Br2 Cl4 Cs1 Rb1 (R-3m), 1/1 superlattice / DFT-HSE06 / calculated band gap: 3.82 eV
Co2 Cr1 Ru1 (I-4m2) / MACE-MPA-0 (machine-learned potential) / volume: 11.7 Å³/atom